Calculated properties

Li2PbBi in Fm-3m by r2SCAN+rVV10 => photon-energy span of the optically clear window above the lowest-lying plasmon mode 0.00 eV, spectral bandwidth of optical hyperbolicity 0.00 eV, CIE 1976 a,b chroma 1, lightness index L* 95, a* -1, color coordinate b* 1
Li2Sb in P-62m by r2SCAN meta-GGA => photon-energy span of the optically clear window above the lowest-lying plasmon mode 0.00 eV, spectral bandwidth of optical hyperbolicity 1.77 eV, CIE 1976 a,b chroma 9, lightness index L* 73, a* 0.00, color coordinate b* 9
Y2ThSbO4 in P4/mmm by r2SCAN+rVV10 => photon-energy span of the optically clear window above the lowest-lying plasmon mode 0.96 eV, spectral bandwidth of optical hyperbolicity 1.65 eV, CIE 1976 a,b chroma 32, lightness index L* 40, a* 30, color coordinate b* -10
Li2PdSi in F-43m by r2SCAN meta-GGA => photon-energy span of the optically clear window above the lowest-lying plasmon mode 0.00 eV, spectral bandwidth of optical hyperbolicity 0.00 eV, CIE 1976 a,b chroma 23, lightness index L* 94, a* -4, color coordinate b* 23
NaLi4Sb4 in Immm by r2SCAN+rVV10 => photon-energy span of the optically clear window above the lowest-lying plasmon mode 0.00 eV, spectral bandwidth of optical hyperbolicity 2.25 eV, CIE 1976 a,b chroma 5, lightness index L* 81, a* 2, color coordinate b* -4
KIrO3 in Pm-3m by r2SCAN meta-GGA => photon-energy span of the optically clear window above the lowest-lying plasmon mode 0.01 eV, spectral bandwidth of optical hyperbolicity 0.00 eV, CIE 1976 a,b chroma 18, lightness index L* 68, a* -8, color coordinate b* -16
CaTaN2 in R-3m by r2SCAN+rVV10 => photon-energy span of the optically clear window above the lowest-lying plasmon mode 0.00 eV, spectral bandwidth of optical hyperbolicity 0.48 eV, CIE 1976 a,b chroma 2, lightness index L* 57, a* 2, color coordinate b* 0.00
AgIr2S4 in P2/m by r2SCAN meta-GGA => photon-energy span of the optically clear window above the lowest-lying plasmon mode 0.00 eV, spectral bandwidth of optical hyperbolicity 0.19 eV, CIE 1976 a,b chroma 5, lightness index L* 60, a* -2, color coordinate b* -4
KZn2Bi2 in I4/mmm by r2SCAN+rVV10 => photon-energy span of the optically clear window above the lowest-lying plasmon mode 0.00 eV, spectral bandwidth of optical hyperbolicity 1.26 eV, CIE 1976 a,b chroma 18, lightness index L* 59, a* -2, color coordinate b* -18
Hf4CN2S2 in P-3m1 by r2SCAN+rVV10 => photon-energy span of the optically clear window above the lowest-lying plasmon mode 0.00 eV, spectral bandwidth of optical hyperbolicity 0.72 eV, CIE 1976 a,b chroma 18, lightness index L* 61, a* 16, color coordinate b* 10
Cs6HgC48 in P6/mmm by r2SCAN meta-GGA => photon-energy span of the optically clear window above the lowest-lying plasmon mode 0.72 eV, spectral bandwidth of optical hyperbolicity 1.06 eV, CIE 1976 a,b chroma 63, lightness index L* 60, a* 29, color coordinate b* 56
KNa4Sb4 in Immm by r2SCAN+rVV10 => photon-energy span of the optically clear window above the lowest-lying plasmon mode 0.15 eV, spectral bandwidth of optical hyperbolicity 2.52 eV, CIE 1976 a,b chroma 5, lightness index L* 76, a* -2, color coordinate b* -4
LiMg2Au in Fm-3m by r2SCAN meta-GGA => photon-energy span of the optically clear window above the lowest-lying plasmon mode 0.00 eV, spectral bandwidth of optical hyperbolicity 0.00 eV, CIE 1976 a,b chroma 51, lightness index L* 90, a* -5, color coordinate b* 50
nickel(II) telluride (NiTe) in F-43m by r2SCAN+rVV10 => photon-energy span of the optically clear window above the lowest-lying plasmon mode 0.00 eV, spectral bandwidth of optical hyperbolicity 0.00 eV, CIE 1976 a,b chroma 5, lightness index L* 84, a* -2, color coordinate b* 4
AcGaO in Cmcm by r2SCAN+rVV10 => photon-energy span of the optically clear window above the lowest-lying plasmon mode 0.16 eV, spectral bandwidth of optical hyperbolicity 1.69 eV, CIE 1976 a,b chroma 10, lightness index L* 62, a* 9, color coordinate b* 4
K5As4 in C2/m by r2SCAN meta-GGA => photon-energy span of the optically clear window above the lowest-lying plasmon mode 1.66 eV, spectral bandwidth of optical hyperbolicity 0.42 eV, CIE 1976 a,b chroma 9, lightness index L* 55, a* -8, color coordinate b* 4